Computed values

According to PBEsol, Mo2RhCu intermetallic in No. 47 (remark: without LO-TO splitting) has a highest-frequency Γ mode without LO–TO splitting of 241 cm-1. At the EAM (force field) level, WFe5 intermetallic in No. 189 (remark: without LO-TO splitting) shows a highest-frequency Γ mode without LO–TO splitting of 276 cm-1. At the r²SCAN level, Ca2TaNO3 in No. 63 (remark: without LO-TO splitting) shows a highest-frequency Γ mode without LO–TO splitting of 1028 cm-1. According to PBEsol, ordered PtI0.5Br1.5 in No. 1 (-3% biaxial strain in the (001) plane, other dimensions held) (remark: without LO-TO splitting) has a highest-frequency Γ mode without LO–TO splitting of 244 cm-1.